Computed values

Crystal; System; Theory; Remark; Transition level above valence band of amorphous Al2O3 (+4/+3) [eV]
single oxygen vacancy with an added NH unit near the amorphous Al2O3/amorphous SiO2 heterointerface; a-Al2O3 side of interface 1, d = 1.2 Å; TASK; "one site in one model; one charge is only metastable; the passivant doesn't stay bonded at the defect; an unsure charge correction; the same calculation in HSE06 missed its lab check"; -1.06